DFT results

According to r2SCAN, Ti2VBi (P4/mmm) has a lowest optical phonon at the zone centre (negative if imaginary) of 135.9 cm⁻¹.